We ran r2SCAN meta-GGA on Nb on Zr's site in amorphous Ru50Zr50 (mean over sites) (remark: not checked against measurements; a learned potential made the glass; only 1 site gave a value; sites were chosen for an easy hop of the host's atom) and found that its binding energy to a neighboring Zr vacancy (positive = attractive) is -0.12 eV and its barrier to jump into a neighbouring Zr vacancy is 0.57 eV.